First-principles data

- SrAgBiSe3 (No. 11), Sb(Bi), 1/4 substitution: r2SCAN+rVV10 calculated widest gap in the density of states around E_F 1.121 eV, calculated energy gap between occupied and unoccupied states 1.121 eV
- Sc6SnGeS4 (No. 12): WC (remark: doubtful: it includes the strain energy of another functional's geometry) E_form -1.6 eV/atom
- SnSb2Te4 (R-3m), Ti substituting for Sn, 1 in 4: r2SCAN+rVV10 a 4.330 Å, c lattice constant 41.59 Å, average bond length at the dopant site (6 nearest neighbors) 2.914 Å, change in cell volume per atom -1.289 %
- Ca2CdSb2(010) slab (No. 62), slab thickness = 4.6 Å: HISS+SOC calculated bandgap energy 1.3 eV
- MgLa4N (No. 2): DFT-HSE06 density of states within about 0.4 eV of the Fermi energy 0.825 states/eV per atom
- SrMgPd5P2 (No. 123), Mg(P)×, 36-atom supercell, referenced to the pure elements: r2SCAN-L (remark: doubtful: it includes the strain energy of another functional's geometry) formation energy 1.4 eV
- Ba2LaCu5S6 (No. 12), Xe(i)×, 42-atom supercell, referenced to the pure elements: DFT-HSE06 (remark: doubtful: it includes the strain energy of another functional's geometry) formation energy 6.0 eV
- W2Mo3Se10, P(Se) (site 2 of 5) in a sheet, 1/20 substitution: DFT-PBEsol work function φ 5.3 eV
- YScRuAg(110) slab (No. 99), slab thickness = 4.7 Å: r2SCAN+rVV10 density of states within about 0.2 eV of the Fermi energy 0.675 states/eV per atom
- V15Rh (Pm-3m), neutral Rh-on-V antisite (site 2 of 4), 32-atom cell: DFT-r2SCAN mean outward NN displacement Δr around the defect 0.020 Å, maximum host-atom displacement 0.020 Å
- Cu2Sn3 (R-3c), (0001) surface, 10.5 Å film: DFT-PBEsol calculated bandgap energy 0.0 eV
- Hf2Nb2Ti3C7 (R-3m), B substituting for C (next to 3 Hf and 3 Nb), 14.3% B: optB88-vdW density of states within about 0.4 eV of the Fermi energy 0.236 states/eV per atom
- CaCo2Si2N (No. 139): optPBE-vdW density of states within about 0.4 eV of the Fermi energy 0.473 states/eV per atom
- CdO, (110)-cut slab, approx. thickness 11 Å, Zn instead of the outermost Cd: DFT-PBEsol ionization potential 5.8 eV
- famatinite-type Cu3AsSe4: BLYP density of states within about 0.4 eV of the Fermi energy 0.398 states/eV per atom
- Ca2Cu2Ga(100) slab (No. 15), slab thickness = 13.7 Å: vdW-DF2 density of states within about 0.2 eV of the Fermi energy 0.571 states/eV per atom
- CrAg8 (I4/mmm), (001) surface, 4.1 Å film: PET-OMat-S (machine-learned potential) surface formation energy 0.9 J m⁻²
- AlPS4 (No. 12), freestanding sheet, 3-layer stack: rVV10 cleaving energy 0.4 J m⁻²
- CaNi2Cu4 (I4/mmm): r2SCAN+rVV10 density of states within about 0.2 eV of the Fermi energy 0.536 states/eV per atom
- Mg3Zn5O8 (No. 160), Ca(Mg) (site 3 of 3), 1/9 substitution: DFT-HSE06 calculated widest gap in the density of states around E_F 2.830 eV, calculated energy gap between occupied and unoccupied states 2.830 eV
- LiCa2RuO6 (No. 14), Li(Ru)×, 40-atom supercell: DFT-r2SCAN (remark: doubtful) density of states within about 0.4 eV of the Fermi energy 0.307 states/eV per atom, spin polarization near the Fermi level -52.42 %, total magnetic moment per cell 3.001 μ_B
- YSc2Al3N6 (No. 164): r2SCAN+rVV10 calculated widest gap in the density of states around E_F 0.369 eV, calculated energy gap between occupied and unoccupied states 0.369 eV
- Li3NbO4 (I-43m), Zn substituting for Nb, 1 in 4: SevenNet-0+D3(BJ) (machine-learned potential) substitution energy 9.9 eV
- La5NiTe2 (Pbam): DFT-HSE06 density of states within about 0.4 eV of the Fermi energy 0.929 states/eV per atom
- Sc3AuGa2(110) slab (No. 123), slab thickness = 4.8 Å: rev-vdW-DF2 work function φ 4.1 eV
- Cr (No. 223), Sb(Cr) (14-fold site), 1/32 substitution: r2SCAN+SOC (remark: doubtful: it includes the strain energy of another functional's geometry) substitution energy 1.5 eV
- In3Ga2PSb4(100) slab (No. 44), slab thickness = 8.8 Å: DFT (LDA) (remark: doubtful: it includes the strain energy of another functional's geometry) surface formation energy 0.5 J m⁻²
- In2Au2Sn(10-11) slab (No. 164), slab thickness = 10.1 Å: DFT-r2SCAN work function φ 4.3 eV
- K2HgGeSe4(100) slab (No. 121), slab thickness = 7.9 Å: HISS (remark: doubtful: it includes the strain energy of another functional's geometry) surface formation energy 0.2 J m⁻²
- Co2Ni5RuGe2Si6 (No. 1): MACE-MPA-0 (machine-learned potential) atomic volume 12 Å³ per atom
- MgCdSSe (Pm): HSE12 calculated bandgap energy 2.8 eV
- In3Al5N6P2 (No. 156), Mg(Al) (site 2 of 5), 1/15 substitution: mBEEF density of states within about 0.4 eV of the Fermi energy 0.071 states/eV per atom